DFT results

With HSE06 ΔSCF on r2SCAN+rVV10 geometries, we obtain for an O atom (in COS; bonded to C, and to Si of the surface; accepting an H bond from O) of reacted COS (turned into C2H3OS (with CH3 from the slab, on Si)) on α-cristobalite SiO2 (101) with a trimethylsiloxy grafting density of 2.4 nm⁻² and a surface OH density of 2.4 nm⁻² (adsorbate coverage of 0.61 per nm²) (remark: its lab check passed, but had no case like this; one of several forms of this termination; other products may be lower) an O 1s binding energy (referenced to the vacuum level of the adsorbate-free surface, calibrated to one measured line) of 537.81 eV and a ΔE_B(O 1s) relative to the substrate line of 0.59 eV.

With r2SCAN ΔSCF on r2SCAN+rVV10 geometries, we obtain for an O atom (in C9H21O3Ti; bonded to C and Ti, and to Al of the surface; one of 2 alike) of the adsorbed product of the step O-H* + Ti(OiPr)4 → O-Ti(OiPr)3* + iPrOH on chlorinated α-Al2O3(0001), with 5.1 terminal Cl and 5.1 bridging OH per nm² (adsorbate coverage of 0.73 per nm²) (remark: its lab check passed, but had no case like this; the product may have lower forms) an O 1s binding energy (referenced to the vacuum level of the adsorbate-free surface, calibrated to one measured line) of 538.75 eV, a ΔE_B(O 1s) relative to the substrate line of 0.62 eV, a ΔBE_initial(O 1s) vs. substrate peak of 1.14 eV and a screening component of the substrate-referenced oxygen 1s binding-energy shift of -0.52 eV.

With LAK ΔSCF on r2SCAN geometries, we obtain for an O atom (bonded to 3 Hf at 2.06 to 2.17 Å and 1 Mg at 2.28 Å; bonded to the added Mg; 4.4 Å into the monoclinic HfO2(010) from the electrode's outer plane) at Mg on Hf's site (3.2 Å into the monoclinic HfO2(010) from the electrode's outer plane) in a stack of monoclinic HfO2(010) between Mo(110) electrodes with 5.6 more O per nm² (remark: atoms' shifts narrowly missed their lab check; one small model of the interface; the oxide's binding energies are probably too high) an O 1s XPS peak position in binding energy (E_F = 0, calibrated to one measured peak) of 530.64 eV.

With HSE06 ΔSCF on r2SCAN+rVV10 geometries, we obtain for a surface O atom (bonded to 2 Zr, and to Hf of the adsorbate; 0.1 Å below the adsorbate-free surface's top heavy atom; one of 2 alike) beside the adsorbed product of the step O-H* + O-Hf(NEtMe)3* → (O)2Hf(NEtMe)2* + HNEtMe (earlier: Hf(NEtMe)4 binds at O-H and loses NEtMe as HNEtMe) on hydroxyl-covered monoclinic ZrO2(001) with a bridging OH density of 7.5 × 10¹⁴ cm⁻² (adsorbate coverage of 0.93 per nm²) (remark: its lab check passed, but had no case like this; the product may have lower forms) an O 1s binding energy (referenced to the vacuum level of the adsorbate-free surface, calibrated to one measured line) of 534.87 eV and a ΔE_B(O 1s) relative to the substrate line of -0.17 eV.

Calculations on a surface O atom (bonded to H and Zn, and to Cl of the adsorbate; 0.6 Å above the adsorbate-free surface's top heavy atom) beside intact adsorbed Cl2 on hydroxylated (0001) surface of wurtzite ZnO with 5.6 bridging OH groups per nm² (adsorbate coverage of 0.92 per nm²) with PBEsol ΔSCF on r2SCAN+rVV10 geometries (remark: its lab check passed, but had no case like this; the slab has an unscreened polarization field; partly dissociated, with a bond stretched by over 18%; the slab's own field lowers the top's lines by roughly 0.2 eV against the substrate's; at best metastable, as a reacted form is lower; a bond of the surface opens; less sure, as electrons probably drifted into a level that the hole pulls down) yield an O 1s binding energy (referenced to the vacuum level of the adsorbate-free surface, calibrated to one measured line) of 535.61 eV and a ΔE_B(O 1s) relative to the substrate line of 2.08 eV.

With PBEsol ΔSCF on r2SCAN+rVV10 geometries, we obtain for an O atom (in C6H15O3Si; bonded to C and Si, and to Hf of the surface; O-C 1.45 Å, O-Si 1.63 Å, O-surface Hf 2.68 Å) of reacted Si(OEt)4 (split into C6H15O3Si (on Hf and O) and C2H5O (on Hf)) on HfO2(001) (monoclinic, clean surface) (adsorbate coverage of 0.95 per nm²) (remark: its lab check passed, but had no case like this; the surface is metastable, as it has a lower form; other products may be lower) an O 1s binding energy (referenced to the vacuum level of the adsorbate-free surface, calibrated to one measured line) of 538.81 eV and a ΔE_B(O 1s) relative to the substrate line of 2.63 eV.

With RPBE ΔSCF on r2SCAN+rVV10 geometries, we obtain for an O atom (in ClMoO2; bonded to Mo, and to Co of the surface) of the adsorbed product of the step MoO2Cl2 → MoO2Cl* + Cl* on Co(0001) (clean surface) (adsorbate coverage of 1.19 per nm²) (remark: its lab check passed, but had no case like this; the product may have lower forms) an O 1s core-level binding energy (CLBE, Fermi-level reference, aligned to one measured peak) of 530.06 eV.

Calculations on an O atom (bonded to C and Al, and to Ti of the surface) of intact adsorbed AlMe2(OiPr) on clean anatase TiO2(101) surface (adsorbate coverage of 0.86 per nm²) with r2SCAN ΔSCF on r2SCAN+rVV10 geometries (remark: its lab check passed, but had no case like this) yield an O 1s binding energy (referenced to the vacuum level of the adsorbate-free surface, calibrated to one measured line) of 536.79 eV, a ΔE_B(O 1s) relative to the substrate line of 1.20 eV, a ΔBE_initial(O 1s) vs. substrate peak of 0.14 eV and a screening component of the substrate-referenced oxygen 1s binding-energy shift of 1.06 eV.

With r2SCAN ΔSCF, we obtain for an O atom (bonded to 3 Hf at 2.03 to 2.29 Å; 3.3 Å from the defect's centre; 4.4 Å into the amorphous HfO2 from the electrode's outer plane) at interstitial O (1.8 Å into the amorphous HfO2 from the electrode's outer plane) in a stack of non-crystalline HfO2 confined between the (001) faces of two Ti3AlC electrodes (remark: atoms' shifts narrowly missed their lab check; one small model of the interface; the stack's own moments are left out; the oxide's binding energies are probably too high) an O 1s XPS peak position in binding energy (E_F = 0, calibrated to one measured peak) of 531.67 eV.

With PBEsol ΔSCF on r2SCAN geometries, we obtain for an O atom (bonded to 2 Hf at 1.97 to 2.12 Å and 1 La at 2.25 Å; bonded to the added La; 4.4 Å into the monoclinic HfO2(010) from the electrode's outer plane) at La on Hf's site (2.8 Å into the monoclinic HfO2(010) from the electrode's outer plane) in a stack of TiN(001)/m-HfO2(010)/TiN(001) stack with 3.7 extra O atoms per nm² (remark: atoms' shifts narrowly missed their lab check; one small model of the interface; the oxide's binding energies are probably too high) an O 1s XPS peak position in binding energy (E_F = 0, calibrated to one measured peak) of 530.16 eV.

With r2SCAN ΔSCF on r2SCAN+rVV10 geometries, we obtain for an O atom (in C3CoNO4; bonded to C and Co) of reacted Co(CO)3(NO) (split into C2CoNO3 (on Ir) and CO (on Ir and O)) on Ir(111) with a quarter monolayer of O adsorbed at fcc hollows in a (2×2) pattern (adsorbate coverage of 0.98 per nm²) (remark: its lab check passed, but had no case like this; other products may be lower) an O 1s core-level binding energy (CLBE, Fermi-level reference, aligned to one measured peak) of 530.74 eV.

Calculations on an O atom (bonded to C, and to Ge of the surface) of intact adsorbed CF3COOH on bare Ge(100), with buckled dimers (p(2×2)) (coverage 0.78 per nm²) with r2SCAN ΔSCF on r2SCAN+rVV10 geometries yield an O 1s binding energy (referenced to the vacuum level of the adsorbate-free surface, calibrated to one measured line) of 535.69 eV.

With HSE06 ΔSCF on r2SCAN+rVV10 geometries, we obtain for a surface O atom (bonded to O and 3 La; 2.7 Å below the adsorbate-free surface's top heavy atom) beside reacted ClF3 (split into ClF2 (on La) and F (on La)) on hydroxylated hexagonal La2O3(0001) surface at a coverage of 10.0 OH nm⁻² (adsorbate coverage of 0.83 per nm²) (remark: its lab check passed, but had no case like this; one of several forms of this termination; the surface is metastable, as it has a lower form; other products may be lower; a little less sure, as it converged slowly) an O 1s binding energy (referenced to the vacuum level of the adsorbate-free surface, calibrated to one measured line) of 535.06 eV.

With r2SCAN ΔSCF on r2SCAN+rVV10 geometries, we obtain for an O atom (bonded to Mo, and to Ga of the surface) of intact adsorbed MoO2Cl2 on clean β-Ga2O3(010) surface (adsorbate coverage of 0.73 per nm²) (remark: its lab check passed, but had no case like this; the surface is metastable, as it has a lower form; at best metastable, as a reacted form is lower; less sure, as electrons probably drifted into a level that the hole pulls down) an O 1s binding energy (referenced to the vacuum level of the adsorbate-free surface, calibrated to one measured line) of 536.91 eV, a ΔE_B(O 1s) relative to the substrate line of 0.57 eV and a screening component of the substrate-referenced oxygen 1s binding-energy shift of -0.57 eV.

With HSE06 ΔSCF on r2SCAN+rVV10 geometries, we obtain for an O atom (in C3NiO3; bonded to C; one of 3 alike) of the adsorbed product of the step Ni(CO)4 → Ni(CO)3* + CO on β-Si3N4(0001) surface with 6.0 NH2 and 6.0 NH groups per nm² (adsorbate coverage of 0.67 per nm²) (remark: its lab check passed, but had no case like this; the product may have lower forms; less sure, as electrons probably drifted into a level that the hole pulls down) an O 1s binding energy (referenced to the vacuum level of the adsorbate-free surface, calibrated to one measured line) of 537.61 eV.

Calculations on a surface O atom (bonded to Sn, and to Ti of the adsorbate; level with the adsorbate-free surface's top heavy atom) beside the adsorbed product of the step O-H* + TiCl4 → O-TiCl3* + HCl on rutile SnO2(110) bearing terminal and bridging OH at 4.7 and 4.7 nm⁻² respectively (adsorbate coverage of 0.78 per nm²) with PBEsol ΔSCF on r2SCAN+rVV10 geometries (remark: its lab check passed, but had no case like this; the product may have lower forms) yield an O 1s binding energy (referenced to the vacuum level of the adsorbate-free surface, calibrated to one measured line) of 535.64 eV and a ΔE_B(O 1s) relative to the substrate line of -0.30 eV.